Within PBE+U, KFeHf2O6 [Amm2] is found to have a net magnetic moment of 0.5 μB/atom.
Within GGA-PBEsol, Co6FePt [P4/mmm] (under +1.8% shear between [001] and [100]) is found to have a net magnetic moment of 1.6 μB/atom.
Cd2TeSe [P-4m2] (-1.5% biaxial strain in the (001) plane) was studied in GGA-PBE, where its volume equals 32 Å³/atom.
Within GW (G0W0@PBE), TiSiO4 [F-43m] is found to have a theoretical smallest direct gap of 6.998 eV.
GaN [Fm-3m] (same cell size and shape as ScN) was studied in SevenNet-0 (machine-learned potential), where its elastic constant C11 equals 123.1 GPa, its elastic constant C12 equals 162.4 GPa and its elastic constant C44 equals 144.2 GPa.
Within AM05, Li2Pd7Pt7 [Cm] is found to have a density of states within about 0.4 eV of the Fermi level of 1.090 states/eV per atom.
Within rVV10, AlBN2 [Amm2] is found to have a formation energy of -0.9 eV/atom.
CdSSeZn [P3m1] was studied in PET-OMat-S (machine-learned potential), where its formation energy equals -0.7 eV/atom.
CdS3Se3Sn3Zn2 [P31m] was studied in r2SCAN meta-GGA, where its mean electron effective mass equals 0.43 m_e.
HfIn [Pm-3m] was studied in GGA-PBEsol, where its density equals 11.48 g/cm³, its mean distance to the nearest neighbour equals 3.020 Å, its lattice constant a equals 3.487 Å and its mean distance from the In site to its 8 nearest neighbours equals 3.020 Å.
AuS3Sb [R3c] (at a pressure of 0.5 GPa) was studied in GGA-PBE, where its theoretical band gap equals 0.0 eV.
Within r2SCAN meta-GGA, AlMo3W2 [Pm] (ε_biax = +2% in the (100) plane, all other strains zero) is found to have a mean distance to the nearest neighbour of 2.731 Å, a shortest distance from Mo to its first shell of neighbours of 2.722 Å and a longest distance from Mo to its first shell of neighbours of 3.309 Å.